DFT results

Formula & Case & Functional & Remark & Energy of removal at the most favourable site found, using surface ligands where any are needed [eV] \\
\hline
initially bare Si(100), with buckled dimers (p(2×2)), after adsorbing 6.8 Cl per nm² & removal of one surface atom as SiCl2(g), 1.18 nm² cell & HSE06//r²SCAN+rVV10 & not checked against measurements; an upper bound & 5.15 \\